orthorhombic In3Mg2Li [Pmma, No. 51] by r2SCAN → flat-surface solar absorptance 16 %, plasmonic FOM (−Re ε/Im ε) at 250 nm 3.50, reflectance (250 nm) 82 %, luminous transmittance in daylight (10 nm film) 19 %, polarization contrast in reflectance at 250 nm 3 points
Mg6PdAl2 [P-62m] by r2SCAN → flat-surface solar absorptance 20 %, plasmonic FOM (−Re ε/Im ε) at 532 nm 1.42, reflectance (532 nm) 80 %, luminous transmittance in daylight (10 nm film) 16 %
BaCu2Si [P63/mmc] by r²SCAN+rVV10 → flat-surface solar absorptance 46 %, plasmonic FOM (−Re ε/Im ε) at 633 nm 0.48, reflectance (633 nm) 58 %, luminous transmittance in daylight (10 nm film) 44 %, polarization contrast in reflectance at 633 nm 28 points, plasma frequency anisotropy ω_p,mid/ω_p,max along the principal axes 1
MgAuIn [P-62m] by r2SCAN → flat-surface solar absorptance 20 %, plasmonic FOM (−Re ε/Im ε) at 633 nm 1.27, reflectance (633 nm) 76 %, luminous transmittance in daylight (10 nm film) 21 %, polarization contrast in reflectance at 633 nm 16 points
trigonal SnGaSr [P3m1, No. 156] by r2SCAN → flat-surface solar absorptance 55 %, plasmonic FOM (−Re ε/Im ε) at 633 nm 0.00, reflectance (633 nm) 51 %, luminous transmittance in daylight (10 nm film) 29 %
orthorhombic In2Mg2Li [Cmcm, No. 63] by r2SCAN → flat-surface solar absorptance 22 %, plasmonic FOM (−Re ε/Im ε) at 300 nm 2.92, reflectance (300 nm) 82 %, luminous transmittance in daylight (10 nm film) 14 %, polarization contrast in reflectance at 300 nm 2 points, plasma frequency anisotropy ω_p,mid/ω_p,max along the principal axes 0.86
gersdorffite (nickel sulfarsenide) [P2_13, No. 198] by r2SCAN → flat-surface solar absorptance 50 %, plasmonic FOM (−Re ε/Im ε) at 633 nm 0.00, reflectance (633 nm) 44 %
tetragonal CaSbTe2 [P4/mmm, No. 123] by r²SCAN+rVV10 → flat-surface solar absorptance 26 %, plasmonic FOM (−Re ε/Im ε) at 800 nm 7.28
orthorhombic Zr3CTe [Cmcm, No. 63] by r2SCAN → flat-surface solar absorptance 45 %, plasmonic FOM (−Re ε/Im ε) at 633 nm 0.07, reflectance (633 nm) 53 %, daylight transmission through a film of thickness 10 nm 31 %
orthorhombic PtMoGe [Pnma, No. 62] by r2SCAN → flat-surface solar absorptance 45 %, plasmonic FOM (−Re ε/Im ε) at 633 nm 0.00, reflectance (633 nm) 55 %, luminous transmittance in daylight (10 nm film) 24 %
orthorhombic PtSr2 [Pnma, No. 62] by r2SCAN → flat-surface solar absorptance 45 %, plasmonic FOM (−Re ε/Im ε) at 633 nm 0.68, reflectance (633 nm) 61 %, luminous transmittance in daylight (10 nm film) 49 %, polarization contrast in reflectance at 633 nm 3 points, imaginary part of the interband dielectric function averaged over 800–2500 nm 31.6
cubic SnPdLi2 [Fm-3m, No. 225] by r2SCAN → flat-surface solar absorptance 27 %, plasmonic FOM (−Re ε/Im ε) at 633 nm 0.51, reflectance (633 nm) 53 %, luminous transmittance in daylight (10 nm film) 36 %, polarization contrast in reflectance at 633 nm 0 points, plasma frequency anisotropy ω_p,mid/ω_p,max along the principal axes 1